Within r2SCAN+rVV10, the reaction Si-O + NH3 → Si-NH2 + H-O of one molecule with one Si-O bond in amorphous HfSiO4 (at one 1.59 Å bond picked as typical, with the attacked Si bonded to 4 O, and the leaving O to 1 Si and 1 Hf at an angle of 157° to the bond, at the transition state) (remark: a learned potential made the glass; the attacked bond doesn't fully break; a higher saddle may lie on the way) is found to have a partial-Hessian imaginary frequency (remaining host atoms fixed) of 433 cm^-1, a Si–O distance (attacked atom to leaving atom) of 1.72 Å, a r(Si_attacked–N_molecule) of 1.95 Å, a distance of the transferred hydrogen atom from the molecule's nitrogen atom of 1.51 Å and a distance between the leaving O and the transferred H of 1.09 Å.

The reaction Ba* + 2 F* + pyridine(g) → Ba vacancy + BaF2(py)(g) (py = pyridine) at a top Ba atom (originally bonded to 7 F) on BaF2(111) surface (1.48 nm² cell) was studied in ωB97M-V//r2SCAN+rVV10 (remark: not checked against measurements), where its ΔE_overall per atom removed equals 5.43 eV.

CCHCH2CCCHCHC(a) → CCH2CHC(a) + CCHCHC(a) on oxygen-precovered rhodium (211) at 5.6 O nm⁻² (1.07 nm² cell) was studied in harmonic transition-state theory on optB88-vdW//rev-vdW-DF2 (remark: the same calculation in rev-vdW-DF2 missed its lab check on clean surfaces' barriers; the layer rearranges into a higher form than its reference, and a lower one may exist; the barrier may be too high, as the path starts above the reactants' lowest state; the saddle has no imaginary mode on a rigid slab; the surface itself rearranges; the search may have missed a lower arrangement of the layer), where its log10(k_rev/s⁻¹) at 300 °C, per site at unit coverages equals 0.1.

A pair made of a Si vacancy defect and B on the Si site in zincblende Si0.5Ge0.5 (an ordered alloy, net spin 2 μB at charge -1 and 1 μB at charge -2) was studied in HISS (remark: the spin is unsure; the pair isn't bound at some charges), where its generalized coordinate change ΔQ, charge states -1/-2 equals 3.04 amu^½ Å and its largest shift in atomic position between the relaxed -1 and -2 charge states equals 0.20 Å.

the reaction Ni(CH2CHCH2)(Cp)* + H* → Ni(Cp)* + CH3CHCH2* on Al-terminated NiAl(100) was studied in r2SCAN+rVV10//rev-vdW-DF2 (remark: this method puts whole depositions too far uphill), where its reaction energy E_rxn, non-interacting separate adsorbates equals -0.98 eV.

Within r²SCAN, solute Pd atoms in TiC (space group Fm-3m) (rich limits set by the pure elements or spontaneous vacancies, ignoring other compounds) (remark: not checked against measurements) is found to have an equilibrium activation energy for diffusion by the interstitial mechanism, relative to its most stable site (Ti-rich limit) of 5.84 eV and an equilibrium activation energy for diffusion by the interstitial mechanism, relative to its most stable site (C-rich limit) of 6.43 eV.

Within r²SCAN, an In atom (bonded to 6 O; to 5 O without the defect; 3.99 Å from the defect) at an O vacancy holding one H (charge -1; as H on metal; the missing O was bonded to 3 In and 1 Ga; nearest metals In at 2.1 Å, In at 2.2 Å, Ga at 2.5 Å, In at 2.7 Å and In at 3.6 Å) in amorphous In-Ga oxide (In:Ga = 3:1) (remark: not checked against measurements; a learned potential made the glass; it may ionize in a larger cell; metals trap two of the electrons, and in HSE06 such forms are almost never as stable as charge +1; without the cell's charged background, about 0.2 eV higher per unit of positive charge; with the core hole its sign may differ) is found to have an initial-state chemical shift of the In 1s binding energy from its mean in the defect-free film of 0.27 eV and a change in the atom's initial-state In 1s binding energy on introducing the defect of 0.38 eV.

the reaction SiCl4* → SiCl3* + Cl* on Si-terminated PtSi(011) (axes b < a < c) precovered with 3.8 CH3 per nm² (1.58 nm² cell) was studied in RPBE//rev-vdW-DF2 (remark: the saddle is mainly another motion than the bond's breaking; the reactant is unbound in this method, so this means little), where its reaction barrier measured from the adsorbed reactant equals 0.78 eV.

Within PBEsol ΔSCF on r2SCAN geometries, a pair made of Si on the Ga site and Si on the As site in ZB GaAs (charge 0, atom: Si with 1 Si at 2.34 Å and 3 Ga at 2.40 Å, part of the defect) (remark: such values missed their lab check; one k-point can split like atoms by about 0.3 eV; the frozen core may make Si's shifts 10 to 20% too large; less sure, as charge may have moved towards the hole) is found to have a Si 2p BE shift referenced to the silicon-on-gallium defect with charge +1 of -2.13 eV.

Within transition-state theory with Eckart tunneling on ωB97M-V//ωB97X-D3(BJ), the gas-phase protolysis PtF6 + H2O2 → Pt(OOH)F5 + HF (remark: this method missed its lab check on rates; in ωB97M-V at 300 °C it's limited by collisions, so only an upper bound; overstated, as the saddle lies below the reactants; strong spin-orbit coupling is left out) is found to have a log₁₀ reaction probability per collision (100 °C, high-pressure limit) of 0.0, a log₁₀ reaction probability per collision (200 °C, high-pressure limit) of 0.0, a log₁₀ reaction probability per collision (300 °C, high-pressure limit) of 0.0 and a log₁₀ reaction probability per collision (400 °C, high-pressure limit) of 0.0.

Within DD-r2SCAN, N on O's site next to Zn on Al's site in α-Al2O3 (space group R-3c) (in its lowest form at each charge) (remark: not checked against measurements) is found to have a relaxation volume for q = -1, EF at the VBM of 7.7 Å³ and a defect relaxation volume in charge state -1 at EF = E_CBM of -0.3 Å³.

Within r2SCAN+rVV10, the band of the rock of CH3 bonded to C (mixed with the C-C stretch of CH3 bonded to C; rock of CH3 bonded to N; the lower in wavenumber of 2 such; 3 modes per cell) at the reacting site after the step Hf(NEtMe)4 → Hf(NEtMe)3* + NEtMe* on clean p(2×2)-reconstructed Si(100) surface with asymmetric dimers (1.2 nm² cell) (remark: the product may have lower forms) is found to have a lowest harmonic normal-mode frequency within the band of 1068 cm^-1 and a highest harmonic frequency in the band of 1102 cm^-1.

the gas-phase protolysis MnCp2 + HI → MnCpI + CpH was studied in r2SCAN-D4//ωB97X-D3(BJ) (remark: the same calculation in ωB97M-V missed its lab check on activation energies; a ground state's spin is unsure), where its activation enthalpy at 298 K (from separated reactants, sextet path) equals 0.5 kJ/mol.

Within RPBE ΔSCF on r2SCAN+rVV10 geometries, an O atom (bonded to C, and to 2 Ir of the surface) of intact adsorbed HCHO on Ir(111), with a quarter layer of O in fcc hollows (2×2) (coverage 0.98 per nm²) (remark: not checked against measurements; at best metastable, as a reacted form is lower) is found to have an O 1s binding energy shift relative to O bonded to C in gas-phase HCHO (work function of the adsorbate-free surface added) of -3.41 eV.

Within r²SCAN, a Ga atom (bonded to 4 O; 3.52 Å from the defect) at interstitial H (charge -1; as a hydroxyl; nearest metals Zn at 2.3 Å, Zn at 2.5 Å, Zn at 2.8 Å, Zn at 3.0 Å and Zn at 3.4 Å) in amorphous Ga-Zn mixed oxide with a molar Ga-to-Zn ratio of 1:5 (remark: such values missed their lab check; a learned potential made the glass; metals trap two of the electrons, and in HSE06 such forms are almost never as stable as charge +1; includes a lasting rearrangement of the glass) is found to have a quadrupole interaction constant C_Q of the ⁷¹Ga nucleus of 14.2 MHz and an EFG asymmetry parameter η of 0.35.

Within r²SCAN, a Ga atom (bonded to 4 O; 3.15 Å from the defect) at an O vacancy holding two H (charge +2; as one H on metal and a hydroxyl; the missing O was bonded to 3 Ga; nearest metals Ga at 1.8 Å, Ga at 2.1 Å, Ga at 2.1 Å, Ga at 3.1 Å and Ga at 3.6 Å) in amorphous In-Ga oxide (In:Ga = 1:5) (remark: such values missed their lab check; a learned potential made the glass) is found to have a quadrupole interaction constant C_Q of the ⁷¹Ga nucleus of -17.7 MHz and an EFG asymmetry parameter η of 0.14.